Relaxed structures from a DFT study of these cases:
- tricarbonyl(trimethylenemethane)ruthenium adsorbed on a full inhibitor layer of phenylphosphonic acid (bound by PhPO3H2 → PC6H6O3* + ½ H2; 4.5 per nm²) on bare TiN(100)
- the reaction Ru(tmm)(CO)3 → Ru(tmm)(CO)2* + CO* (Ru(tmm)(CO)3 = tricarbonyl(trimethylenemethane)ruthenium) at a full inhibitor layer of phenylphosphonic acid (bound by PhPO3H2 → PC6H6O3* + ½ H2; 4.5 per nm²) on bare TiN(100)
- the reaction [C6H6O3P]* + Ru(tmm)(CO)3 → [C6H6O3P]Ru(tmm)(CO)2* + CO (Ru(tmm)(CO)3 = tricarbonyl(trimethylenemethane)ruthenium) at a full inhibitor layer of phenylphosphonic acid (bound by PhPO3H2 → PC6H6O3* + ½ H2; 4.5 per nm²) on bare TiN(100)
- tricarbonyl(trimethylenemethane)ruthenium adsorbed on a full inhibitor layer of phenylphosphonic acid (bound by PhPO3H2 → PC6H6O3* + ½ H2; 4.5 per nm²), less one molecule per cell, on bare TiN(100)
- the reaction Ru(tmm)(CO)3 → Ru(tmm)(CO)2* + CO* (Ru(tmm)(CO)3 = tricarbonyl(trimethylenemethane)ruthenium) at a full inhibitor layer of phenylphosphonic acid (bound by PhPO3H2 → PC6H6O3* + ½ H2; 4.5 per nm²), less one molecule per cell, on bare TiN(100)
- the reaction [C6H6O3P]* + Ru(tmm)(CO)3 → [C6H6O3P]Ru(tmm)(CO)2* + CO (Ru(tmm)(CO)3 = tricarbonyl(trimethylenemethane)ruthenium) at a full inhibitor layer of phenylphosphonic acid (bound by PhPO3H2 → PC6H6O3* + ½ H2; 4.5 per nm²), less one molecule per cell, on bare TiN(100)

They can include metastable forms and reference structures, such as a clean host or a free molecule. Learned potentials proposed many of the starting structures, and made any amorphous part.

A slab (C55H54N80O27P8RuTi80), relaxed in r2SCAN+rVV10 with the first 80 atoms held:
305
Lattice="13.3585 0 0 0 13.3585 0 0 0 32.5" pbc="T T F"
N 0 0 6
N 6.679 0 6
Ti 4.676 0.668 6
Ti 11.355 0.668 6
N 2.672 1.336 6
N 9.351 1.336 6
Ti 0.668 2.004 6
Ti 7.347 2.004 6
N 5.343 2.672 6
N 12.023 2.672 6
Ti 3.34 3.34 6
Ti 10.019 3.34 6
N 1.336 4.008 6
N 8.015 4.008 6
Ti 6.011 4.676 6
Ti 12.691 4.676 6
N 4.008 5.343 6
N 10.687 5.343 6
Ti 2.004 6.011 6
Ti 8.683 6.011 6
N 0 6.679 6
N 6.679 6.679 6
Ti 4.676 7.347 6
Ti 11.355 7.347 6
N 2.672 8.015 6
N 9.351 8.015 6
Ti 0.668 8.683 6
Ti 7.347 8.683 6
N 5.343 9.351 6
N 12.023 9.351 6
Ti 3.34 10.019 6
Ti 10.019 10.019 6
N 1.336 10.687 6
N 8.015 10.687 6
Ti 6.011 11.355 6
Ti 12.691 11.355 6
N 4.008 12.023 6
N 10.687 12.023 6
Ti 2.004 12.691 6
Ti 8.683 12.691 6
Ti 0 0 8.112
Ti 6.679 0 8.112
N 4.676 0.668 8.112
N 11.355 0.668 8.112
Ti 2.672 1.336 8.112
Ti 9.351 1.336 8.112
N 0.668 2.004 8.112
N 7.347 2.004 8.112
Ti 5.343 2.672 8.112
Ti 12.023 2.672 8.112
N 3.34 3.34 8.112
N 10.019 3.34 8.112
Ti 1.336 4.008 8.112
Ti 8.015 4.008 8.112
N 6.011 4.676 8.112
N 12.691 4.676 8.112
Ti 4.008 5.343 8.112
Ti 10.687 5.343 8.112
N 2.004 6.011 8.112
N 8.683 6.011 8.112
Ti 0 6.679 8.112
Ti 6.679 6.679 8.112
N 4.676 7.347 8.112
N 11.355 7.347 8.112
Ti 2.672 8.015 8.112
Ti 9.351 8.015 8.112
N 0.668 8.683 8.112
N 7.347 8.683 8.112
Ti 5.343 9.351 8.112
Ti 12.023 9.351 8.112
N 3.34 10.019 8.112
N 10.019 10.019 8.112
Ti 1.336 10.687 8.112
Ti 8.015 10.687 8.112
N 6.011 11.355 8.112
N 12.691 11.355 8.112
Ti 4.008 12.023 8.112
Ti 10.687 12.023 8.112
N 2.004 12.691 8.112
N 8.683 12.691 8.112
N 6.684 0 10.241
Ti 4.677 0.679 10.217
Ti 7.358 1.999 10.227
N 5.347 2.667 10.249
Ti 3.334 3.326 10.213
Ti 6.028 4.655 10.215
Ti 12.686 4.673 10.23
N 4.006 5.339 10.233
Ti 1.975 6 10.216
Ti 8.684 6.011 10.233
N 6.682 6.675 10.227
Ti 4.692 7.342 10.207
Ti 11.342 7.341 10.237
N 2.669 8.011 10.229
Ti 0.646 8.692 10.208
Ti 7.366 8.679 10.216
N 5.343 9.355 10.231
Ti 3.319 10.029 10.213
Ti 10.026 10.024 10.236
N 8.024 10.686 10.242
Ti 6.036 11.36 10.208
Ti 12.693 11.361 10.242
N 4.007 12.027 10.235
Ti 1.98 12.705 10.221
Ti 8.694 12.692 10.227
N -0.001 0.005 10.284
Ti 11.37 0.669 10.252
N 2.666 1.336 10.252
N 9.36 1.335 10.269
Ti 0.661 2.011 10.253
N 12.02 2.674 10.274
Ti 10.015 3.339 10.25
N 1.334 4.005 10.263
N 8.019 4.005 10.268
N 10.683 5.341 10.272
N 13.349 6.681 10.253
N 9.353 8.017 10.271
N 12.015 9.353 10.262
N 1.331 10.69 10.251
N 10.693 12.027 10.273
Ti 4.012 5.342 12.217
Ti 2.681 8.011 12.206
Ti 5.333 9.353 12.216
Ti 4.011 12.027 12.219
N 4.662 0.651 12.286
N 11.379 0.676 12.328
N 7.357 2.006 12.297
Ti 5.344 2.632 12.342
N 3.369 3.349 12.276
N 9.993 3.331 12.337
N 5.978 4.664 12.274
N 12.71 4.688 12.293
N 2.019 6.031 12.341
N 8.681 6.021 12.311
Ti 6.653 6.691 12.297
N 11.322 7.342 12.305
N 4.657 7.353 12.336
N 0.695 8.683 12.266
N 7.32 8.678 12.296
N 10.029 10.024 12.316
Ti 8.006 10.689 12.336
N 5.994 11.342 12.316
N 12.682 11.351 12.322
N 2.037 12.691 12.291
N 8.678 12.677 12.308
Ti 6.688 13.33 12.345
Ti 9.341 1.331 12.38
Ti 2.661 1.362 12.351
N 0.661 2.011 12.355
Ti 12.036 2.677 12.387
Ti 1.362 4.043 12.39
Ti 7.989 4.014 12.396
Ti 10.665 5.355 12.416
Ti 0.006 6.667 12.369
Ti 9.329 8.025 12.39
Ti 12.017 9.358 12.382
N 3.354 10.013 12.356
Ti 1.362 10.661 12.376
Ti 10.689 12.031 12.392
Ti 0.033 13.34 12.445
O 6.638 0.083 14.317
O 6.589 6.544 14.336
O 13.227 6.837 14.337
O 2.607 1.612 14.428
O 1.694 3.993 14.41
O 7.693 4.262 14.414
O 10.757 5.177 14.415
O 12.179 9.16 14.356
O 8.029 10.558 14.373
O 1.284 10.74 14.36
O 9.41 1.098 14.456
O 5.413 2.303 14.464
O 11.948 2.951 14.471
O 9.102 8.259 14.535
O 10.628 12.257 14.51
O 0.314 13.076 14.46
H 3.574 0.673 15.039
H 6.579 7.795 15.019
P 5.699 0.946 15.124
H 5.282 3.666 15.1
P 6.766 5.232 15.107
H 9.522 2.42 15.191
H 13.145 2.457 15.246
P 1.929 2.735 15.228
H 2.068 7.473 15.155
P 12.624 7.956 15.172
P 8.152 9.264 15.188
P 0.616 11.794 15.233
H 8.119 11.837 15.22
O 4.38 0.116 15.308
P 11.062 3.945 15.257
O 5.322 4.656 15.311
P 9.75 13.226 15.318
O 6.694 8.739 15.396
H 11.847 11.598 15.354
H 10.537 7.699 15.5
O 9.768 3.233 15.731
H 3.338 10.924 15.7
O 0.59 2.22 15.814
O 12.637 11.339 15.91
O 8.483 12.519 15.856
H 0.231 5.248 16.026
O 11.365 7.509 16.004
H 12.392 0.815 16.057
H 9.354 6.076 16.092
C 1.829 7.877 16.134
H 10.735 10.01 16.227
H 7.346 3.047 16.38
C 0.514 8.258 16.416
H 2.778 5.195 16.51
C 2.957 11.315 16.634
C 2.807 3.066 16.75
C 7.342 5.702 16.731
C 1.677 11.866 16.685
C 6.311 1.212 16.787
C 11.784 4.404 16.832
C 8.7 9.704 16.833
C 10.474 0.37 16.876
C 11.783 0.825 16.946
C 13.017 5.049 16.924
C 8.657 6.123 16.918
H 3.823 7.643 16.894
C 10.03 10.065 17.044
C 7.026 2.352 17.142
C 2.803 7.945 17.117
C 2.985 4.375 17.186
H 2.901 0.982 17.31
H 5.468 12.734 17.487
C 3.053 2.006 17.629
H 5.438 5.374 17.65
C 0.188 8.719 17.688
H 6.753 9.511 17.717
H 4.704 10.77 17.738
C 6.007 0.267 17.766
C 6.446 5.732 17.797
C 3.724 11.233 17.788
H 10.127 3.602 17.935
H 12.522 8.98 17.914
C 7.784 9.803 17.881
C 1.17 12.292 17.914
C 9.704 0.314 18.04
C 11.066 4.133 17.999
H 0.152 12.644 17.974
H 8.691 13.303 18
C 12.319 1.251 18.154
H 13.328 1.644 18.176
C 0.139 5.449 18.161
H 1.081 5.973 18.224
C 9.068 6.587 18.161
H 10.089 6.924 18.29
C 10.444 10.516 18.288
C 2.464 8.386 18.392
H 11.47 10.837 18.426
C 7.355 2.584 18.472
C 3.392 4.623 18.492
H 7.889 3.489 18.738
C 1.163 8.782 18.675
H 3.498 5.647 18.833
C 3.47 2.26 18.927
C 6.865 6.17 19.045
C 3.24 11.727 18.993
C 6.355 0.487 19.09
C 8.202 10.26 19.125
C 1.954 12.25 19.058
C 11.556 4.529 19.235
C 8.174 6.606 19.227
H 3.219 8.417 19.167
C 10.255 0.701 19.254
C 11.56 1.172 19.314
C 12.769 5.198 19.318
C 9.531 10.607 19.333
C 3.635 3.569 19.362
C 7 1.665 19.451
H 3.661 1.432 19.598
H 0.902 9.126 19.669
H 6.101 13.109 19.843
H 6.165 6.155 19.874
H 7.49 10.352 19.937
H 3.856 11.695 19.885
H 4.915 9.698 19.973
H 1.554 12.613 19.998
H 10.983 4.314 20.13
H 9.653 0.64 20.153
H 8.504 6.962 20.197
H 11.981 1.499 20.258
H 13.153 5.522 20.279
H 6.255 8.494 20.321
H 9.85 10.974 20.301
H 3.95 3.767 20.381
H 7.244 1.856 20.49
C 5.354 8.986 20.662
H 2.929 9.789 21.432
C 4.5 8.302 21.583
C 3.409 9.075 22.09
O 5.077 12.7 22.247
H 6.087 6.982 22.254
C 5.182 7.498 22.549
C 5.237 11.584 22.453
Ru 5.452 9.715 22.776
H 2.793 8.656 22.876
C 7.362 9.721 22.893
O 8.505 9.701 22.92
H 4.61 7.042 23.347
C 5.081 9.788 24.653
O 4.839 9.804 25.771

A slab (C55H54N80O27P8RuTi80), relaxed in r2SCAN+rVV10 with the first 80 atoms held:
305
Lattice="13.3585 0 0 0 13.3585 0 0 0 32.5" pbc="T T F"
N 0 0 6
N 6.679 0 6
Ti 4.676 0.668 6
Ti 11.355 0.668 6
N 2.672 1.336 6
N 9.351 1.336 6
Ti 0.668 2.004 6
Ti 7.347 2.004 6
N 5.343 2.672 6
N 12.023 2.672 6
Ti 3.34 3.34 6
Ti 10.019 3.34 6
N 1.336 4.008 6
N 8.015 4.008 6
Ti 6.011 4.676 6
Ti 12.691 4.676 6
N 4.008 5.343 6
N 10.687 5.343 6
Ti 2.004 6.011 6
Ti 8.683 6.011 6
N 0 6.679 6
N 6.679 6.679 6
Ti 4.676 7.347 6
Ti 11.355 7.347 6
N 2.672 8.015 6
N 9.351 8.015 6
Ti 0.668 8.683 6
Ti 7.347 8.683 6
N 5.343 9.351 6
N 12.023 9.351 6
Ti 3.34 10.019 6
Ti 10.019 10.019 6
N 1.336 10.687 6
N 8.015 10.687 6
Ti 6.011 11.355 6
Ti 12.691 11.355 6
N 4.008 12.023 6
N 10.687 12.023 6
Ti 2.004 12.691 6
Ti 8.683 12.691 6
Ti 0 0 8.112
Ti 6.679 0 8.112
N 4.676 0.668 8.112
N 11.355 0.668 8.112
Ti 2.672 1.336 8.112
Ti 9.351 1.336 8.112
N 0.668 2.004 8.112
N 7.347 2.004 8.112
Ti 5.343 2.672 8.112
Ti 12.023 2.672 8.112
N 3.34 3.34 8.112
N 10.019 3.34 8.112
Ti 1.336 4.008 8.112
Ti 8.015 4.008 8.112
N 6.011 4.676 8.112
N 12.691 4.676 8.112
Ti 4.008 5.343 8.112
Ti 10.687 5.343 8.112
N 2.004 6.011 8.112
N 8.683 6.011 8.112
Ti 0 6.679 8.112
Ti 6.679 6.679 8.112
N 4.676 7.347 8.112
N 11.355 7.347 8.112
Ti 2.672 8.015 8.112
Ti 9.351 8.015 8.112
N 0.668 8.683 8.112
N 7.347 8.683 8.112
Ti 5.343 9.351 8.112
Ti 12.023 9.351 8.112
N 3.34 10.019 8.112
N 10.019 10.019 8.112
Ti 1.336 10.687 8.112
Ti 8.015 10.687 8.112
N 6.011 11.355 8.112
N 12.691 11.355 8.112
Ti 4.008 12.023 8.112
Ti 10.687 12.023 8.112
N 2.004 12.691 8.112
N 8.683 12.691 8.112
N 6.684 0 10.241
Ti 4.676 0.68 10.217
Ti 7.358 1.999 10.227
N 5.347 2.667 10.249
Ti 3.335 3.326 10.213
Ti 6.027 4.655 10.215
Ti 12.686 4.673 10.23
N 4.006 5.339 10.233
Ti 1.976 6 10.217
Ti 8.684 6.011 10.233
N 6.682 6.674 10.228
Ti 4.692 7.343 10.207
Ti 11.343 7.341 10.237
N 2.669 8.011 10.229
Ti 0.646 8.692 10.208
Ti 7.365 8.678 10.216
N 5.343 9.355 10.231
Ti 3.319 10.029 10.213
Ti 10.026 10.024 10.236
N 8.024 10.686 10.242
Ti 6.036 11.36 10.208
Ti 12.693 11.361 10.242
N 4.007 12.027 10.235
Ti 1.981 12.705 10.221
Ti 8.694 12.692 10.227
N -0.001 0.005 10.284
Ti 11.37 0.669 10.251
N 2.666 1.336 10.253
N 9.36 1.335 10.269
Ti 0.661 2.012 10.253
N 12.02 2.674 10.274
Ti 10.015 3.339 10.25
N 1.334 4.005 10.263
N 8.019 4.005 10.269
N 10.683 5.341 10.272
N 13.349 6.681 10.253
N 9.353 8.017 10.271
N 12.016 9.353 10.262
N 1.332 10.691 10.251
N 10.693 12.027 10.274
Ti 4.011 5.343 12.217
Ti 2.68 8.013 12.206
Ti 5.334 9.352 12.217
Ti 4.011 12.026 12.22
N 4.661 0.651 12.286
N 11.379 0.676 12.328
N 7.357 2.006 12.297
Ti 5.345 2.633 12.342
N 3.369 3.349 12.276
N 9.994 3.331 12.337
N 5.978 4.664 12.274
N 12.71 4.689 12.293
N 2.019 6.031 12.341
N 8.681 6.021 12.311
Ti 6.654 6.689 12.297
N 11.322 7.343 12.305
N 4.657 7.353 12.336
N 0.694 8.684 12.265
N 7.32 8.678 12.295
N 10.029 10.024 12.315
Ti 8.006 10.69 12.335
N 5.995 11.342 12.315
N 12.682 11.351 12.322
N 2.037 12.691 12.291
N 8.679 12.677 12.307
Ti 6.688 13.331 12.345
Ti 9.341 1.33 12.38
Ti 2.661 1.362 12.351
N 0.661 2.011 12.355
Ti 12.035 2.678 12.387
Ti 1.362 4.043 12.389
Ti 7.99 4.013 12.395
Ti 10.666 5.356 12.416
Ti 0.007 6.668 12.369
Ti 9.327 8.026 12.388
Ti 12.018 9.357 12.382
N 3.354 10.013 12.356
Ti 1.36 10.662 12.377
Ti 10.69 12.031 12.392
Ti 0.032 13.341 12.445
O 6.637 0.083 14.317
O 6.59 6.542 14.336
O 13.229 6.841 14.338
O 2.607 1.613 14.428
O 1.694 3.993 14.409
O 7.694 4.261 14.413
O 10.759 5.177 14.415
O 12.179 9.162 14.355
O 8.028 10.559 14.371
O 1.283 10.74 14.36
O 9.411 1.098 14.457
O 5.412 2.302 14.463
O 11.949 2.951 14.471
O 9.1 8.259 14.533
O 10.627 12.255 14.51
O 0.314 13.076 14.461
H 3.573 0.673 15.04
H 6.576 7.795 15.015
P 5.699 0.946 15.125
H 5.284 3.664 15.101
P 6.768 5.23 15.108
H 9.524 2.42 15.191
H 13.145 2.457 15.246
P 1.929 2.736 15.228
H 2.069 7.479 15.169
P 12.622 7.958 15.172
P 8.148 9.265 15.185
P 0.615 11.794 15.234
H 8.115 11.841 15.22
O 4.379 0.116 15.31
P 11.064 3.945 15.257
O 5.325 4.654 15.315
P 9.749 13.225 15.318
O 6.689 8.741 15.387
H 11.846 11.597 15.354
H 10.533 7.702 15.495
O 9.77 3.233 15.731
H 3.337 10.924 15.699
O 0.59 2.22 15.814
O 12.635 11.339 15.91
O 8.481 12.52 15.857
H 0.23 5.254 16.025
O 11.361 7.509 15.999
H 12.388 0.821 16.055
H 9.355 6.081 16.087
C 1.823 7.881 16.147
H 10.729 10.011 16.235
H 7.366 3.037 16.365
C 0.506 8.261 16.421
H 2.782 5.198 16.506
C 2.957 11.315 16.634
C 2.806 3.068 16.75
C 7.347 5.7 16.731
C 1.676 11.866 16.686
C 6.312 1.215 16.786
C 11.786 4.404 16.832
C 8.691 9.702 16.832
C 10.473 0.366 16.877
C 11.782 0.826 16.945
C 13.018 5.051 16.923
C 8.661 6.124 16.916
H 3.812 7.649 16.92
C 10.02 10.064 17.049
C 7.04 2.35 17.132
C 2.791 7.95 17.137
C 2.987 4.378 17.184
H 2.894 0.985 17.314
H 5.446 12.753 17.501
C 3.049 2.009 17.631
H 5.447 5.362 17.657
C 0.172 8.721 17.692
H 6.74 9.508 17.706
H 4.704 10.769 17.737
C 5.999 0.281 17.772
C 6.454 5.724 17.801
C 3.724 11.231 17.788
H 10.134 3.595 17.935
H 12.504 8.982 17.911
C 7.77 9.8 17.876
C 1.17 12.292 17.915
C 9.707 0.304 18.043
C 11.071 4.128 18
H 0.152 12.644 17.976
H 8.694 13.291 18.003
C 12.319 1.25 18.153
H 13.326 1.647 18.175
C 0.14 5.45 18.161
H 1.081 5.977 18.223
C 9.075 6.585 18.159
H 10.095 6.924 18.285
C 10.428 10.51 18.297
C 2.443 8.391 18.41
H 11.453 10.831 18.44
C 7.375 2.587 18.46
C 3.393 4.627 18.489
H 7.92 3.487 18.719
C 1.141 8.787 18.684
H 3.502 5.652 18.829
C 3.465 2.265 18.929
C 6.876 6.159 19.049
C 3.24 11.725 18.993
C 6.352 0.505 19.093
C 8.183 10.252 19.123
C 1.954 12.248 19.059
C 11.562 4.523 19.236
C 8.185 6.599 19.227
H 3.193 8.422 19.19
C 10.259 0.689 19.256
C 11.563 1.165 19.315
C 12.773 5.194 19.318
C 9.51 10.599 19.337
C 7.012 1.678 19.445
C 3.633 3.575 19.362
H 3.653 1.437 19.602
H 0.873 9.13 19.677
H 6.18 6.139 19.88
H 7.466 10.342 19.931
H 3.856 11.691 19.886
H 6.09 13.136 19.853
H 4.885 9.676 19.986
H 1.554 12.61 20
H 10.991 4.303 20.131
H 9.659 0.622 20.157
H 8.517 6.953 20.198
H 11.985 1.49 20.26
H 13.158 5.517 20.279
H 6.234 8.477 20.309
H 9.825 10.962 20.309
H 3.947 3.774 20.381
H 7.26 1.873 20.483
C 5.34 8.969 20.668
H 2.931 9.771 21.486
C 4.507 8.286 21.611
C 3.427 9.061 22.138
H 6.11 6.971 22.252
O 5.088 12.69 22.253
C 5.256 11.575 22.453
C 5.212 7.488 22.565
Ru 5.482 9.707 22.777
H 2.827 8.646 22.938
C 7.394 9.717 22.858
O 8.538 9.701 22.865
H 4.659 7.035 23.378
C 5.155 9.788 24.663
O 4.941 9.803 25.786

A slab (C49H48N80O24P7RuTi80), relaxed in r2SCAN+rVV10 with the first 80 atoms held:
289
Lattice="13.3585 0 0 0 13.3585 0 0 0 32.5" pbc="T T F"
N 0 0 6
N 6.679 0 6
Ti 4.676 0.668 6
Ti 11.355 0.668 6
N 2.672 1.336 6
N 9.351 1.336 6
Ti 0.668 2.004 6
Ti 7.347 2.004 6
N 5.343 2.672 6
N 12.023 2.672 6
Ti 3.34 3.34 6
Ti 10.019 3.34 6
N 1.336 4.008 6
N 8.015 4.008 6
Ti 6.011 4.676 6
Ti 12.691 4.676 6
N 4.008 5.343 6
N 10.687 5.343 6
Ti 2.004 6.011 6
Ti 8.683 6.011 6
N 0 6.679 6
N 6.679 6.679 6
Ti 4.676 7.347 6
Ti 11.355 7.347 6
N 2.672 8.015 6
N 9.351 8.015 6
Ti 0.668 8.683 6
Ti 7.347 8.683 6
N 5.343 9.351 6
N 12.023 9.351 6
Ti 3.34 10.019 6
Ti 10.019 10.019 6
N 1.336 10.687 6
N 8.015 10.687 6
Ti 6.011 11.355 6
Ti 12.691 11.355 6
N 4.008 12.023 6
N 10.687 12.023 6
Ti 2.004 12.691 6
Ti 8.683 12.691 6
Ti 0 0 8.112
Ti 6.679 0 8.112
N 4.676 0.668 8.112
N 11.355 0.668 8.112
Ti 2.672 1.336 8.112
Ti 9.351 1.336 8.112
N 0.668 2.004 8.112
N 7.347 2.004 8.112
Ti 5.343 2.672 8.112
Ti 12.023 2.672 8.112
N 3.34 3.34 8.112
N 10.019 3.34 8.112
Ti 1.336 4.008 8.112
Ti 8.015 4.008 8.112
N 6.011 4.676 8.112
N 12.691 4.676 8.112
Ti 4.008 5.343 8.112
Ti 10.687 5.343 8.112
N 2.004 6.011 8.112
N 8.683 6.011 8.112
Ti 0 6.679 8.112
Ti 6.679 6.679 8.112
N 4.676 7.347 8.112
N 11.355 7.347 8.112
Ti 2.672 8.015 8.112
Ti 9.351 8.015 8.112
N 0.668 8.683 8.112
N 7.347 8.683 8.112
Ti 5.343 9.351 8.112
Ti 12.023 9.351 8.112
N 3.34 10.019 8.112
N 10.019 10.019 8.112
Ti 1.336 10.687 8.112
Ti 8.015 10.687 8.112
N 6.011 11.355 8.112
N 12.691 11.355 8.112
Ti 4.008 12.023 8.112
Ti 10.687 12.023 8.112
N 2.004 12.691 8.112
N 8.683 12.691 8.112
N 6.679 0.003 10.245
Ti 4.684 0.676 10.229
Ti 11.383 0.676 10.213
N 9.355 1.337 10.241
Ti 0.673 2.013 10.223
Ti 7.334 2.006 10.225
N 12.022 2.675 10.243
Ti 3.341 3.329 10.227
Ti 10.015 3.366 10.221
Ti 6.023 4.664 10.229
Ti 12.691 4.671 10.226
N 4.005 5.342 10.241
Ti 1.977 6.003 10.226
Ti 8.681 6.024 10.245
N 6.682 6.68 10.248
Ti 4.692 7.342 10.219
Ti 11.35 7.332 10.249
N 2.671 8.013 10.238
Ti 0.655 8.689 10.224
Ti 7.364 8.682 10.227
N 5.34 9.357 10.238
Ti 3.312 10.033 10.231
Ti 10.018 9.998 10.227
N 8.022 10.681 10.247
Ti 12.718 11.339 10.229
Ti 6.033 11.362 10.212
N 4.008 12.027 10.246
N 10.692 12.02 10.241
Ti 1.987 12.705 10.228
Ti 8.663 12.678 10.211
N 0.002 0.001 10.251
N 2.674 1.336 10.257
N 5.342 2.67 10.26
N 1.338 4.007 10.264
N 8.014 4.012 10.254
N 10.684 5.345 10.276
N 13.352 6.68 10.263
N 9.355 8.011 10.277
N 12.019 9.343 10.255
N 1.338 10.691 10.269
Ti 9.352 1.344 12.228
Ti 4.012 5.34 12.232
Ti 2.674 8.021 12.222
Ti 5.334 9.358 12.223
Ti 4.013 12.033 12.241
Ti 10.684 12.022 12.222
N 4.671 0.655 12.306
N 11.342 0.654 12.318
N 0.661 2 12.299
N 7.367 2.009 12.306
Ti 12.044 2.645 12.348
N 9.995 3.323 12.274
N 3.362 3.353 12.303
Ti 7.975 4.029 12.341
N 5.986 4.671 12.305
N 12.702 4.676 12.294
N 8.686 6.018 12.328
Ti 6.659 6.703 12.337
N 11.331 7.33 12.331
N 0.693 8.688 12.297
N 7.324 8.682 12.317
Ti 12.033 9.339 12.346
N 10.038 10.031 12.304
N 6 11.348 12.319
N 12.675 11.351 12.31
N 2.025 12.701 12.306
N 8.707 12.695 12.325
Ti 13.353 0.001 12.361
Ti 2.658 1.361 12.359
Ti 5.351 2.622 12.361
Ti 1.341 4.028 12.404
Ti 10.674 5.321 12.422
N 2.017 6.022 12.356
Ti 0.003 6.656 12.385
N 4.659 7.357 12.355
Ti 9.345 8.028 12.4
N 3.346 10.021 12.386
Ti 1.349 10.699 12.416
Ti 8.009 10.698 12.368
Ti 6.717 13.331 12.362
O 11.95 2.693 14.325
O 8.06 10.596 14.341
O 6.754 0.076 14.37
O 2.594 1.602 14.445
O 1.453 3.873 14.412
O 10.721 4.927 14.445
O 6.665 6.575 14.419
O 13.257 6.809 14.398
O 12.171 9.113 14.405
O 0.08 13.265 14.41
O 5.446 2.266 14.532
O 7.731 4.254 14.465
O 1.178 10.947 14.452
O 9.246 8.334 14.559
H 3.6 0.604 15.008
H 8.823 3.29 15.024
P 5.727 0.883 15.134
P 10.963 3.56 15.078
H 12.088 10.44 15.093
O 4.405 0.029 15.221
O 9.626 2.72 15.195
H 5.322 3.671 15.151
P 6.804 5.248 15.159
H 6.856 7.882 15.244
P 12.584 7.882 15.226
P 8.369 9.409 15.229
P 0.27 11.94 15.161
H 0.208 1.287 15.341
P 1.831 2.669 15.254
O 5.363 4.663 15.342
H 2.075 7.714 15.342
O 12.183 11.39 15.421
H 10.476 7.666 15.458
O 7.047 8.735 15.737
O 0.619 1.965 15.938
H 8.92 12.129 15.917
O 11.293 7.404 15.974
H 9.488 5.609 16.163
H 2.285 5.313 16.347
H 12.98 5.251 16.268
C 1.745 8.118 16.294
H 2.869 11.461 16.429
C 0.378 8.298 16.525
H 7.217 2.946 16.592
C 2.715 3.238 16.696
C 9.102 10.133 16.696
C 6.31 1.017 16.821
C 11.537 3.741 16.761
C 7.433 5.572 16.802
C 9.24 11.523 16.757
C 0.919 12.287 16.789
C 2.702 4.59 17.04
C 8.809 5.672 17.005
C 12.545 4.655 17.063
H 3.729 8.302 17.092
C 2.223 11.952 17.147
H 3.229 1.246 17.337
C 7.024 2.125 17.266
C 2.669 8.432 17.281
H 5.549 12.434 17.342
H 12.425 13.173 17.436
H 10.211 2.238 17.53
C 3.242 2.301 17.586
H 5.493 5.607 17.722
C 0.08 12.913 17.717
C 6.085 13.307 17.693
C 11.004 2.936 17.769
H 9.358 8.277 17.757
C 13.303 8.799 17.753
C 9.482 9.353 17.789
C 6.559 5.699 17.882
H 12.244 8.947 17.927
C 9.769 12.119 17.894
H 9.861 13.198 17.936
O 5.729 9.925 18.23
C 3.185 4.991 18.279
C 9.311 5.851 18.288
C 12.994 4.784 18.371
H 10.384 5.903 18.435
C 2.678 12.237 18.431
C 2.226 8.918 18.508
C 7.49 2.187 18.574
H 0.408 5.506 18.604
H 3.142 6.039 18.557
C 0.869 9.103 18.743
H 3.69 11.969 18.715
C 3.755 2.71 18.809
H 8.033 3.064 18.906
C 10.029 9.954 18.915
C 6.553 0.007 18.998
C 10.177 11.338 18.967
C 0.546 13.21 18.987
C 11.473 3.051 19.071
C 3.71 4.054 19.163
C 7.064 5.898 19.16
H 2.944 9.172 19.279
C 1.846 12.869 19.347
C 7.25 1.128 19.442
C 12.463 3.98 19.374
C 8.44 5.955 19.365
C 5.708 9.77 19.362
H 4.177 1.976 19.486
H 13.258 0.36 19.693
H 0.532 9.501 19.693
H 6.378 12.534 19.672
H 10.349 9.341 19.752
H 10.611 11.803 19.846
H 11.054 2.424 19.851
H 6.381 5.983 19.998
H 4.085 4.375 20.128
H 2.211 13.1 20.34
H 12.825 4.077 20.392
H 8.837 6.077 20.367
H 7.608 1.173 20.465
H 8.278 8.608 20.647
H 8.075 11.057 20.836
O 3.986 7.028 21.32
C 4.595 7.999 21.3
Ru 5.681 9.569 21.273
C 7.64 8.518 21.516
C 4.311 10.845 21.646
C 7.43 10.913 21.695
H 7.549 7.528 21.947
O 3.527 11.623 21.95
H 7.175 11.8 22.262
C 7.449 9.651 22.367
C 6.451 9.482 23.377
H 6.341 8.511 23.845
H 6.171 10.336 23.982
